Computed values

Task: estimate the PBEsol result for Mn4FeRu3Ni4Ga4 (P-43m).
Answer: formation energy -0.20 eV/atom

Task: estimate the r2SCAN result for Mg2Ti4CN (P-3m1).
Answer: formation energy -0.80 eV/atom

Q: What does AM05 give for Ta2WMo5N8 (P3m1) (remark: doubtful: it includes the strain energy of another functional's geometry)?
A: The formation energy is -0.84 eV/atom.

Task: estimate the MACE-MPA-0 (machine-learned potential) result for Ac2Cu2O5 (C2/m).
Answer: formation energy -2.26 eV/atom

Task: estimate the r2SCAN+SOC result for MgHfSb (P4/nmm).
Answer: formation energy -0.51 eV/atom

Q: What does PET-OMat-S (machine-learned potential) give for AgZnCdAlS4 (I-4)?
A: The formation energy is -0.75 eV/atom.

Q: What does r2SCAN+SOC give for Sc4RhPd3 (P4/mmm) (remark: doubtful: it includes the strain energy of another functional's geometry)?
A: The formation energy is -0.97 eV/atom.

Q: What does PET-OMat-S (machine-learned potential) give for Sr4Mg5La (P4/mmm)?
A: The formation energy is -0.06 eV/atom.

Q: What does HSE06 give for LaNbO4 (Cmc21)?
A: The formation energy is -3.31 eV/atom.

Q: What does PET-MAD-S 1.6 (machine-learned potential) give for Hf2GaN (P63/mmc)?
A: The formation energy is -1.22 eV/atom.

Q: What does r2SCAN+D3(BJ) give for Cd4HgSe2Te3 (R3m) (remark: doubtful: it includes the strain energy of another functional's geometry)?
A: The formation energy is -0.51 eV/atom.

Q: What does BLYP give for MgPd2Ag6 (C2/m) (remark: doubtful: it includes the strain energy of another functional's geometry)?
A: The formation energy is -0.14 eV/atom.

Q: What does SCAN+rVV10 give for At2Br5Cl (Cm)?
A: The formation energy is -0.48 eV/atom.

Q: What does PBEsol give for Zr3Ta3Si2Ge (P-62m)?
A: The formation energy is -0.63 eV/atom.

Q: What does WC give for YPd2Sn (Fm-3m)?
A: The formation energy is -0.92 eV/atom.

Q: What does HSE06 give for Rb3Mn2Br7 (I4/mmm) (remark: not the ground state)?
A: The formation energy is -1.65 eV/atom.

Q: What does HSE06 give for ZnSnO3 (Pnc2)?
A: The formation energy is -1.52 eV/atom.

Task: estimate the r2SCAN result for TiTa2NbO8 (Pmm2) (remark: doubtful: it includes the strain energy of another functional's geometry).
Answer: formation energy -2.76 eV/atom

Q: What does r2SCAN give for Y8FeSb3Te4 (R-3m)?
A: The formation energy is -1.23 eV/atom.

Task: estimate the vdW-DF3-opt1 result for TiBi2 (Fddd) (remark: doubtful: it includes the strain energy of another functional's geometry).
Answer: formation energy -0.19 eV/atom

Q: What does N12 give for In4Sn5 (C2/m) (remark: doubtful: it includes the strain energy of another functional's geometry)?
A: The formation energy is -0.07 eV/atom.

Task: estimate the SevenNet-0 (machine-learned potential) result for La4CoBiSb (Amm2).
Answer: formation energy -0.66 eV/atom

Task: estimate the MACE-MPA-0 (machine-learned potential) result for MgLaPtIn3 (Pmma).
Answer: formation energy -0.60 eV/atom

Q: What does PET-MAD-S 1.6 (machine-learned potential) give for Ti2NbAl9 (Immm)?
A: The formation energy is -0.45 eV/atom.